Calculated properties

formula	system	functional	remark	result
the reaction Nb(CH3)2* → Nb(CH2)(CH3)* + H* on Si-terminated NbSi2(10-12)	-	harmonic transition-state theory on r2SCAN+rVV10//rev-vdW-DF2	the same calculation in rev-vdW-DF2 missed its lab check on barriers	log10 of the reverse rate constant in s⁻¹ at 300 °C, per site at unit coverages 0.1
breakdown of Co(CO)3(NO) already adsorbed on cobalt (0001) into Co(CO)2(NO)* and CO*	-	harmonic transition-state theory on rev-vdW-DF2	this method missed its lab check on barriers; it probably has a faster way to split; no saddle, as the path falls straight to the products	log10 of the reverse rate constant in s⁻¹ at 300 °C, per site at unit coverages 7.9; log10 of the probability of reaction per surface impingement from the gas at 300 °C 0.0
Al(CH3CH(CH2)CH3)2* + Ta(CH3)3Cl2* → Al(CH3CH(CH2)CH3)2Cl* + Ta(CH3)3Cl* on the Al-terminated Al3Ta(110) surface	-	harmonic transition-state theory on r2SCAN+rVV10//rev-vdW-DF2	the same calculation in rev-vdW-DF2 missed its lab check on barriers; a pose with a barely broken bond is lower; further bonds break past the saddle	log10 of the reverse rate constant in s⁻¹ at 300 °C, per site at unit coverages -3.5
surface step CH3OH* + F* → CH3O* + HF* on an Mo(110) slab carrying 10.7 preadsorbed F atoms per nm²	supercell area of 1.12 nm²	harmonic transition-state theory on optB88-vdW//rev-vdW-DF2	the same calculation in rev-vdW-DF2 missed its lab check on clean surfaces' barriers; an adsorbed state may be short-lived; the layer has a lower arrangement that the search missed	log10 of the reverse rate constant in s⁻¹ at 300 °C, per site at unit coverages 10.6
CCCC(ads) → CCC(ads) + C(ads) on Si-terminated NiSi2(111)	-	harmonic transition-state theory on r2SCAN+rVV10//rev-vdW-DF2	the same calculation in rev-vdW-DF2 missed its lab check on barriers; a much lower path may exist	log10 of the reverse rate constant in s⁻¹ at 300 °C, per site at unit coverages 3.9
SiCl4* dissociation into SiCl3* and Cl* on the Si-terminated (112) surface of tetragonal MoSi2 with 12.1 preadsorbed O atoms per nm²	supercell area of 1.24 nm²	harmonic transition-state theory on rev-vdW-DF2	this method missed its lab check on clean surfaces' barriers; the surface itself rearranges; the layer rearranges into a lower form than its reference; the layer has a lower arrangement that the search missed; may include a further rebuilding of the surface	log10 of the reverse rate constant in s⁻¹ at 300 °C, per site at unit coverages -2.0
elementary step *SiI3N(C(CH3)(NCH(CH3)2))(CH(CH3)2) → *iPr-amd + *SiI3 on NiSi(111) (Ni/Si-terminated)	iPr-amd: N,N'-diisopropylacetamidinate	harmonic transition-state theory on r2SCAN+rVV10//rev-vdW-DF2	the same calculation in rev-vdW-DF2 missed its lab check on barriers; only an estimate, as no saddle converged	log10 of the reverse rate constant in s⁻¹ at 300 °C, per site at unit coverages -11.6; log10 of the probability of reaction per surface impingement from the gas at 300 °C -0.5
reaction Mo((CH3)3CN)* → Mo* + (CH3)3CN* on Mo/N-terminated β-Mo2N(001)	-	harmonic transition-state theory on r2SCAN+rVV10//rev-vdW-DF2	the same calculation in rev-vdW-DF2 missed its lab check on barriers; the barrier may be too low, as DFT didn't follow the whole path	log10 of the reverse rate constant in s⁻¹ at 300 °C, per site at unit coverages 8.6
cleavage of iodine from surface-bound SiBr3I, with SiBr3 and I both staying adsorbed, on C54-TiSi2(111) terminated by silicon	-	harmonic transition-state theory on RPBE//rev-vdW-DF2	-	log10 of the reverse rate constant in s⁻¹ at 300 °C, per site at unit coverages 2.1; log10 of the probability of reaction per surface impingement from the gas at 300 °C -10.6
reaction Al(C2H5)2(Cp)* → Al(C2H5)2* + (Cp)* on Al-terminated Al3Ti(110)	-	harmonic transition-state theory on RPBE//rev-vdW-DF2	the barrier may be far too high, as the path may not begin at the reactant's lowest pose; DFT didn't follow the whole path	log10 of the reverse rate constant in s⁻¹ at 300 °C, per site at unit coverages 3.8; log10 of the probability of reaction per surface impingement from the gas at 300 °C -10.8
reaction Ru(chd)(CO)3* → Ru(cyclo[CH2CHCHCHCHCH])(CO)3* + H* on Ru(0001) precovered with 7.5 CO per nm²	1.59 nm² cell, chd: 1,3-cyclohexadiene	harmonic transition-state theory on RPBE//rev-vdW-DF2	the barrier may be too high, as the path starts above the reactants' lowest state	log10 of the reverse rate constant in s⁻¹ at 300 °C, per site at unit coverages 0.3; base-10 logarithm of the reaction probability per incident gas molecule at 300 °C, if not blocked by the layer -29.6
the reaction SiI3N(C(CH3)(NCH3))(CH3)* → SiI2N(C(CH3)(NCH3))(CH3)* + I* on Si-terminated CoSi2(111)	-	harmonic transition-state theory on rev-vdW-DF2	this method missed its lab check on barriers	log10 of the reverse rate constant in s⁻¹ at 300 °C, per site at unit coverages -8.4; log10 of the probability of reaction per surface impingement from the gas at 300 °C -3.4
decomposition of chemisorbed or physisorbed AlF2I to surface-bound AlF2 and I on Al/Ni-terminated NiAl(110)	-	harmonic transition-state theory on r2SCAN+rVV10//rev-vdW-DF2	the same calculation in rev-vdW-DF2 missed its lab check on barriers	log10 of the reverse rate constant in s⁻¹ at 300 °C, per site at unit coverages 9.7; log10 of the probability of reaction per surface impingement from the gas at 300 °C 0.0
surface reaction AlH2(ads) + CoCl2(ads) → AlH2Cl(ads) + CoCl(ads) on Al/Co-terminated CoAl(110)	-	harmonic transition-state theory on RPBE//rev-vdW-DF2	the program warned about an electronic state; the saddle is only one stage's, and another may be higher; DFT didn't follow the whole path	log10 of the reverse rate constant in s⁻¹ at 300 °C, per site at unit coverages -1.9
the reaction AlH2* + CuCl* → AlH2Cl* + Cu* on Cu(111)	-	harmonic transition-state theory on RPBE//rev-vdW-DF2	the saddle is only one stage's, and another may be higher; DFT didn't follow the whole path	log10 of the reverse rate constant in s⁻¹ at 300 °C, per site at unit coverages 8.6
scission of NiF2* into NiF* and F* on the (100) face of the δ phase of Ni2Si terminated by Ni (axes b < a < c)	-	harmonic transition-state theory on RPBE//rev-vdW-DF2	no saddle, as the path falls straight to the products	log10 of the reverse rate constant in s⁻¹ at 300 °C, per site at unit coverages 6.2